Computed values

compound & symmetry & case & theory & remark & result & experimental value \\
\hline
Al$_{6}$Ni$_{2}$Rh$_{2}$PtIr & I4mm & - & DFT (PBE) & doubtful: the average over energy may be far from the value at the Fermi level itself, and can even change the other way & D(E) averaged from about 0.4 eV below to about 0.4 eV above E$_{F}$ 0.380 states/eV per atom & - \\
RhZr$_{2}$ & I4/mcm & neutral Zr-on-Rh antisite defect (Zr$_{\mathrm{Rh}}$), 24-atom cell & DFT (PBEsol) & - & D(E) averaged from about 0.4 eV below to about 0.4 eV above E$_{F}$ 1.220 states/eV per atom & - \\
NbTaHfN$_{3}$ & P2$_{1}$/m & neutral vacant Ta site (Va$_{\mathrm{Ta}}$), 24-atom cell & AM05 & - & D(E) averaged from about 0.4 eV below to about 0.4 eV above E$_{F}$ 0.285 states/eV per atom & - \\
GaIn$_{2}$Sb$_{3}$ & P3m1 & neutral interstitial Li atom (Li$_{\mathrm{i}}$), 24-atom cell & DFT (PBE) & - & D(E) averaged from about 0.4 eV below to about 0.4 eV above E$_{F}$ 0.138 states/eV per atom & - \\
GaInNAs & R3m & C substituting for N (C$_{\mathrm{N}}$), 25% C & DFT (PBE) & - & D(E) averaged from about 0.4 eV below to about 0.4 eV above E$_{F}$ 0.239 states/eV per atom & - \\
MgCaGe$_{2}$Si$_{2}$ & R3m & - & DFT (PBEsol) & - & D(E) averaged from about 0.4 eV below to about 0.4 eV above E$_{F}$ 0.223 states/eV per atom & - \\
ordered Sr$_{0.25}$Ca$_{0.75}$Si$_{2}$ & C222 & - & DFT (PBEsol) & doubtful & D(E) averaged from about 0.4 eV below to about 0.4 eV above E$_{F}$ 0.275 states/eV per atom & - \\
CaCu5-type Ni$_{5}$La & - & - & DFT (PBEsol) & - & D(E) averaged from about 0.4 eV below to about 0.4 eV above E$_{F}$ 1.078 states/eV per atom; spin polarisation near the Fermi level -27.66 %; highest spin moment of any atom 0.332 μ_B & - \\
Sr2Ag5Zn5 & P6mm & Pd substituting for Ag (6-fold site), 20% Pd & DFT (PBE) & doubtful & D(E) averaged from about 0.4 eV below to about 0.4 eV above E$_{F}$ 0.477 states/eV per atom & - \\
NbTa$_{2}$Ge$_{6}$ & C222 & - & DFT (PBE) & - & D(E) averaged from about 0.4 eV below to about 0.4 eV above E$_{F}$ 0.346 states/eV per atom; mixing enthalpy with respect to P6222 TaGe$_{2}$ and P6222 NbGe$_{2}$ -1.193 meV per atom & - \\
Ni$_{3}$Co & I4/mmm & - & DFT (PBEsol) & - & D(E) averaged from about 0.4 eV below to about 0.4 eV above E$_{F}$ 1.320 states/eV per atom; spin polarisation near the Fermi level -65.95 %; highest spin moment of any atom 1.703 μ_B & Ni3Co (Fm-3m): ordered moment = 1.9 μB (for Co, neutron diffraction) \\
VTaO$_{4}$ & Cmmm & neutral vacant O site (Va$_{\mathrm{O}}$) (next to 2 Ta and 1 V), 24-atom cell & DFT (PBEsol) & - & D(E) averaged from about 0.4 eV below to about 0.4 eV above E$_{F}$ 0.574 states/eV per atom; spin polarisation near the Fermi level 79.52 %; net spin magnetic moment per cell 7.998 μ_B; highest spin moment of any atom 1.348 μ_B & - \\